DFT results

## SiSn (space group Imm2), (100) surface, 8.4 Å film, hydrogen-capped
SCAN results
ionization energy: 4.7 eV

## ordered Na₀.₅Li₀.₅Ta₀.₂₅Nb₀.₇₅O₃ (space group R3, rhombohedral)
DFT (LDA) results
density: 5.400 g/cm³
mean distance to the closest neighbouring atom: 1.951 Å
a-axis length: 5.267 Å
unit-cell edge length c: 27.32 Å
avg. distance from Nb to its 6 NNs: 1.979 Å
avg. distance from Ta to its 6 NNs: 1.978 Å

## CuAl2-type CrSb₂
DFT-PBEsol results
electronic density of states near the Fermi level (within about 0.4 eV): 0.674 states/eV per atom
spin polarization ratio near the Fermi energy: 18.96 %
maximum spin magnetic moment on a single atom: 1.983 μ_B
measured: CrSb2 (marcasite/loellingite type, Pnnm): ordered moment = 1.94 μB (for Cr, 4 K, neutron diffraction)

## AlPO₄(001) surface (space group P2₁, monoclinic), d_slab = 13.5 Å
DFT-PBE results
γ_surf: 0.9 J m⁻²

## AlCl3 (space group C2/m), sheet, 3 layers
optB88-vdW results
calculated minimum direct band gap: 5.219 eV

## ReLi₂Cl₆, V_Re⁰ center in a sheet, 36-atom cell, chemical potentials of the pure elements
PET-OMat-S (machine-learned potential) results
formation energy: 6.0 eV

## ordered Mg₀.₅Cd₀.₅Te(110) surface (space group I4̄2d, tetragonal), d_slab = 11.4 Å
DFT-r2SCAN results
remark: doubtful: it includes the strain energy of another functional's geometry
γ_surf: 0.3 J m⁻²

## ordered Ta₀.₅Nb₀.₅WSe₄ (space group Pmm2, orthorhombic)
PBE+D3(BJ) results
volume: 20 Å3/atom

## chalcopyrite AlCuSe₂(110) surface, d_slab = 3.9 Å
DFT-PBEsol results
calculated VBM–CBM gap: 2.5 eV
measured: bulk AlCuSe2 (I-42d): band gap = 2.7 eV

## Ge2SbGaTe5 (space group P3m1)
DFT-PBE results
electronic density of states near the Fermi level (within about 0.4 eV): 0.325 states/eV per atom

## Ga₃AsSb₂ (space group Imm2, orthorhombic)
DFT (LDA) results
formation energy: -0.2 eV atom⁻¹

## MnYSi(100) surface (space group P4/nmm, tetragonal), d_slab = 3.9 Å
DFT-PBEsol results
maximum spin magnetic moment on a single atom: 1.986 μ_B

## 2H-TaS₂, 2D sheet, 3-layer-thick film
LDA (VWN) results
electronic density of states near the Fermi level (within about 0.2 eV): 0.754 states/eV per atom

## Zn₃Pd₂Ni₂La₂Ge₃ (space group P3̄m1, trigonal)
DFT-r2SCAN results
electronic density of states near the Fermi level (within about 0.4 eV): 0.466 states/eV per atom

## alpha-quartz SiO₂(0001) surface (space group P3₂21, trigonal), d_slab = 5.5 Å
LAK results
E_vac − E_CBM: 4.4 eV
measured: SiO2 (amorphous): electron affinity = 0.9 eV (298 K)

## Mo4Se4Te3S, sheet
SevenNet-l3i5 (machine-learned potential) results
formation energy: -0.5 eV atom⁻¹

## CuCs₂F₆ (space group Fm3̄m, cubic), O_F center, 4.17% O doping
DFT-PBEsol results
a-axis length: 8.847 Å
avg. dopant–NN distance: 1.755 Å
volumetric strain based on volume per atom: -0.100 %

## YScAl2N4 (space group Pmmm)
PET-OMat-S (machine-learned potential) results
maximum zone-centre vibrational frequency of the computational cell: 708.7 cm⁻¹

## VLaLiO₄(100) surface (space group P4/nmm, tetragonal), d_slab = 7.6 Å
DFT-r2SCAN results
electron work function: 3.2 eV

## Ga₂CO(112̄0) surface (space group P3m1, trigonal), d_slab = 8.3 Å
WC results
remark: doubtful
electron work function: 5.1 eV

## rocksalt SrS (space group Fm3̄m, cubic), Ba_Sr center, substituted fraction x = 1/16
DFT-PBE results
a-axis length: 6.087 Å
average bond length at the dopant site (6 nearest neighbors): 3.114 Å
volumetric strain based on volume per atom: 1.311 %

## chalcopyrite InCuS₂(110) surface (space group I4̄2d, tetragonal), d_slab = 3.9 Å
DFT-PBEsol results
mean distance to the closest neighbouring atom: 2.287 Å
film thickness measured between the outermost atomic centers: 2.496 Å
minimum atomic pair distance r_min: 2.195 Å

## ordered Ba₀.₂Sr₀.₈O (space group Immm, orthorhombic)
rigid-ion Morse (force field) results
volume: 18 Å3/atom

## Zr₂CN(112̄0) surface (space group R3̄m, rhombohedral), d_slab = 4.9 Å
DFT-PBEsol results
electronic density of states near the Fermi level (within about 0.2 eV): 0.413 states/eV per atom